compound & space group & case & theory & remark & result \\
\hline
HfO2 & Pca21 & Sr on Hf's site, net spin 2 μB at charge +2 and 1 μB at charge +1, in a metastable form at charge +1 & HISS & the same atoms are lower as another defect; the host itself traps this carrier about as well; this method missed its lab check & charge-state transition level (2+/+) referenced to the VBM 1.14 eV; charge-state transition level (2+/+) under the CBM 5.83 eV \\
ordered Hf$_{0.5}$Zr$_{0.5}$O$_{2}$ & P2$_{1}$ & Ca-on-Zr substitution (CaZr), an ordered alloy & DD-RSH-CAM & - & charge-state transition level (0/2−) referenced to the VBM 1.80 eV; charge-state transition level (0/2−) under the CBM 4.92 eV \\